Task: estimate the RPBE result for Co solute atom at the Σ9 (114) symmetric tilt grain boundary about the [1-10] axis in body-centred cubic W (A = 0.85 nm² per solute) (remark: the same calculation in r2SCAN missed its lab check).
Answer: impurity segregation energy from substitutional solution in bulk tungsten, energetically most favourable site (negative if bound) -1.40 eV

Q: What does DFT (r2SCAN) give for interfacial F at coincident W(001)/TiN(001) (areal solute density 1/0.80 nm⁻², commensurate 8:9 surface cells, θ = 45°, ε(TiN) = -0.2%, -0.2%) (remark: not checked against measurements; an idealized interface, with no sites tried inside the TiN)?
A: The impurity segregation energy from substitutional solution in bulk tungsten, energetically most favourable site (negative if bound) is -5.17 eV.